{"compound": "AgCu₂S₄Sb", "space_group": "I-42m, no. 121", "system": "Ag-site Ho", "method": "r2SCAN with HSE06 band edges", "remark": "further charges may be stable; 4f levels left out", "transition level above valence band (+2/0) [eV]": 0.55, "transition level below conduction band (+2/0) [eV]": 0.16}
{"compound": "chalcopyrite CdSnAs2", "space_group": "I-42d", "system": "Li on Cd's site", "method": "r2SCAN+rVV10 with HSE06 band edges", "transition level above valence band (0/-1) [eV]": 0.02, "transition level below conduction band (0/-1) [eV]": 0.25}
{"compound": "InSbO4", "space_group": "P21/c", "system": "F on O's site, site 4e at 0.17 0.17 0.37", "method": "hybrid DFT (HSE06)", "transition level above valence band (+1/0) [eV]": 2.71, "transition level below conduction band (+1/0) [eV]": 0.02}
{"compound": "calcium gallium nitride (Ca6GaN5)", "space_group": "P63/mcm, #193", "system": "Ga-on-Ca antisite defect (Ga_Ca)", "method": "r2SCAN with HSE06 band edges", "transition level above valence band (+1/0) [eV]": 1.60, "transition level below conduction band (+1/0) [eV]": 0.03}
{"compound": "Sr3TeS2", "space_group": "Immm, #71", "system": "missing S atom (v_S)", "method": "hybrid DFT (HSE06)", "remark": "further charges may be stable", "transition level above valence band (+2/+1) [eV]": 1.15, "transition level below conduction band (+2/+1) [eV]": 1.49, "transition level above valence band (+1/0) [eV]": 2.23, "transition level below conduction band (+1/0) [eV]": 0.42}
{"compound": "chalcopyrite MgSiP2", "space_group": "I-42d", "system": "Si on Mg's site", "method": "hybrid DFT (HSE06)", "remark": "further charges may be stable", "transition level above valence band (+2/+1) [eV]": 1.32, "transition level below conduction band (+2/+1) [eV]": 0.68, "transition level above valence band (+1/0) [eV]": 1.62, "transition level below conduction band (+1/0) [eV]": 0.38}
{"compound": "Al17O21N3", "space_group": "P1, #1", "system": "Fe substituting for Al (Fe_Al), site 1a at 0.0 1.0 0.51", "method": "hybrid DFT (HSE06)", "transition level above valence band (0/-1) [eV]": 2.26, "transition level below conduction band (0/-1) [eV]": 3.61, "transition level above valence band (-1/-2) [eV]": 5.71, "transition level below conduction band (-1/-2) [eV]": 0.16}
{"compound": "NaYPO4F", "space_group": "C2/m, #12", "system": "Mg substituting for Y (Mg_Y)", "method": "r2SCAN with HSE06 band edges", "remark": "further charges may be stable", "transition level above valence band (0/-1) [eV]": 1.85, "transition level below conduction band (0/-1) [eV]": 5.67}